Formula  Space group  Theory  K 3p orbital occupancy per atom  Normalized first moment of the occupied K 3p projected density of states about the VBM [eV]  Am 6d orbital occupancy per atom  Normalized first moment of the occupied Am 6d projected density of states about the VBM [eV]  Am 5f orbital occupancy per atom  Normalized first moment of the occupied Am 5f projected density of states about the VBM [eV]
KAmO4  C2/c  r²SCAN  6.0  -11.70  1.6  -3.69  5.9  -2.08